Computed values

The 99Ru Mössbauer resonance in Sn₃Ru₄Sc (I4/mmm) was studied in r2SCAN, where its isomer shift against Ru metal (Ru) equals -0.68 mm/s, its quadrupole coupling (Ru) equals 0.07 mm/s, its field gradient Vzz (Ru) equals 0.90 ×10²¹ V/m² and its field gradient's asymmetry (Ru) equals 0.07.
Within r2SCAN, AgY₂Si₂ (P4/mbm) is found to have a bulk modulus of 88 GPa.
Within r2SCAN, YFe2Ni (R-3m) is found to have a nearest neighbours (Fe–Ni) of 2.47 Å, a nearest neighbours (Y–Ni) of 2.92 Å and a nearest neighbours (Y–Fe) of 2.95 Å.
Within r2SCAN, ZnAgZr (P6̄m2) is found to have an energy of formation of -0.18 eV/atom.
Within r2SCAN+rVV10, Ta2VSe2S4 (Cm) is found to have an electrons per atom (filled shells, Ta 5d) of 3.8, an electrons per atom (filled shells, V 3d) of 3.8, a band centre from the valence band top (filled shells, V 3d) of -1.69 eV, an electrons per atom (filled shells, Se 4p) of 4.3, a band centre from the valence band top (filled shells, Se 4p) of -2.55 eV and an electrons per atom (filled shells, S 3p) of 4.4.
Pd₄NiFe (Cmmm) was studied in r2SCAN, where its permittivity at 633 nm (ε1) equals -15 and its permittivity at 633 nm (ε2) equals 26.
Within r2SCAN, Ba4YZn5 (P4/mmm) is found to have a plasma frequency of 3.95 eV, a rms Fermi velocity of 5.09 ×10⁵ m/s, a resistivity times mean free path of 16.7 ×10⁻¹⁶ Ω m², a lowest plasma frequency of 2.80 eV, a highest plasma frequency of 4.42 eV and a resistivity times mean free path along best axis of 13.3 ×10⁻¹⁶ Ω m².
CuPd₄Y₂P₃ (P4̄m2) was studied in r2SCAN, where its field gradient Vzz (Y) equals -1.82 ×10²¹ V/m², its field gradient's asymmetry (Y) equals 0.32, its field gradient Vzz (Cu) equals 1.99 ×10²¹ V/m², its field gradient's asymmetry (Cu) equals 0.00, its quadrupole coupling size (Cu) equals 10.6 MHz and its highest NQR line (Cu) equals 5.30 MHz.
Cu₂Ca₃O₄F₂ (I4/mmm) was studied in r2SCAN+U, where its energy above hull equals 69 meV/atom and its density equals 4.28 g/cm³.
Bi₃InPt₄Sr₂ (P4̄m2) was studied in r2SCAN+rVV10, where its absorption of a small sphere in water (400 to 700 nm) equals 23 μm²/μm³ and its absorption of a small sphere in water (700 to 1350 nm) equals 6.8 μm²/μm³.
Within r2SCAN, PtIrTi₆ (Pm3̄) is found to have an interband ε2 (3 eV) of 11 and an interband ε2 (5 eV) of 9.4.
The 193Ir Mössbauer resonance in Ir₅Cr (P6̄2m) was studied in r2SCAN, where its mean isomer shift against Ir metal equals 0.30 mm/s.
Within r2SCAN, Zn₃Ni₂₀P₆ (Fm3̄m) is found to have an absorption of a small sphere in water (400 to 700 nm) of 19 μm²/μm³ and an absorption of a small sphere in water (700 to 1350 nm) of 4.7 μm²/μm³.
Within r2SCAN+rVV10, PdSr₆Sb₂ (P6̄2m) is found to have a volume of 35.5 Å³/atom.
In₄Y₂CaSr (R3̄m) was studied in r2SCAN, where its colour CIELAB (L*) equals 83, its colour CIELAB (a*) equals -2, its colour CIELAB (b*) equals -2 and its colour CIELAB (C*) equals 3.
Within r2SCAN, La8RuCu2 (C2/m) is found to have a nearest neighbours (La–Ru) of 2.72 Å, a nearest neighbours (La–Cu) of 2.96 Å and a nearest neighbours (La–La) of 3.32 Å.
Within r2SCAN, TaLiTe₃O₁₂ (P1) is found to have a hole mass (at 10° from [011]) of 4.4 m_e, a hole mass (at 7° from the normal to the bc plane) of 5.0 m_e and a hole mass (at 11° from [01−1]) of 8.8 m_e.
Within r2SCAN, Ir₅WTi₆ (Cmmm) is found to have a shear modulus of 87.9 GPa, a Young's modulus of 235 GPa, a Poisson ratio of 0.34, a density of 13.3 g/cm³, a hydrostatic bulk modulus of 238 GPa and a universal anisotropy index of 0.24.
Within r2SCAN, CrBa₂O₅ (I4mm) is found to have a mean Bader basin volume (Ba) of 24.0 Å³, a mean Bader basin volume (Cr) of 6.7 Å³ and a mean Bader basin volume (O) of 15.1 Å³.
Within r2SCAN, Pt₆VMg (P4/mmm) is found to have an electrons per atom (filled shells, V 3d) of 3.7, a band centre from the Fermi level (filled shells, V 3d) of -2.38 eV, an electrons per atom (filled shells, Pt 5d) of 9.0 and a band centre from the Fermi level (filled shells, Pt 5d) of -3.65 eV.
Fe₁₁CrSi₄ (R3̄m) was studied in r2SCAN, where its bulk modulus equals 187 GPa.
Within r2SCAN, Al₉Cu₂Sr₃ (Immm) is found to have an elastic constant (C44) of 51.9 GPa, an elastic constant (C55) of 51.2 GPa and an elastic constant (C66) of 47.5 GPa.
Within r2SCAN, Ga₃CoHf₄ (Pmm2) is found to have an energy of formation of -0.49 eV/atom.
U₂NaCsO₇ (P4/mmm) was studied in r2SCAN shifted to the HSE06 gap, where its refractive index at 589 nm (across c) equals 2.04 and its refractive index at 589 nm (along c) equals 2.03.
Ag₅YTe₄ (Immm) was studied in r2SCAN+rVV10, where its gap slope with pressure equals 4.9 meV/GPa, its calculated gap slope with log volume equals -0.26 eV, its calculated least direct gap slope with log volume equals -0.26 eV and its hydrostatic bulk modulus equals 52.9 GPa.
Within r2SCAN, Ga₄Pd₃Y (P4/mmm) is found to have a unscreened plasma energy of free electrons of 6.44 eV, a least unscreened plasma energy over polarisations of 5.10 eV, a lowest plasmon of 13.49 eV, a plasmonic quality −ε1/ε2 at 633 nm of 1.1, a sunlight absorbed by an opaque piece of 27 % and a daylight through a 10 nm film of 39 %.
Within r2SCAN, Zn₂Pd₄MgLa (R3̄m) is found to have an electrons per atom (filled shells, Zn 3d) of 10 and a band centre from the Fermi level (filled shells, Zn 3d) of -7.34 eV.
Cr2RhWO8 (Cmmm) was studied in r2SCAN+U, where its elastic constant (C44) equals 115 GPa, its elastic constant (C55) equals 119 GPa and its elastic constant (C66) equals 42.4 GPa.
Within r2SCAN, NaLi3ZnTeO6 (C2) is found to have an electron mass (at 16° from the normal to the bc plane) of 0.49 m_e, an electron mass (along b) of 0.51 m_e and an electron mass (at 16° from c) of 0.58 m_e.
Within r2SCAN, Zn₁₀Ag₂Sr (Fmmm) is found to have a permittivity at 633 nm (ε1) of -20 and a permittivity at 633 nm (ε2) of 19.
Zr₃Hf₄Sc (Pmm2) was studied in r2SCAN, where its volume equals 22.6 Å³/atom.
Within HSE06, Ir₂MgO₆ (P4₂/mnm) is found to have a calculated band gap of 1.00 eV.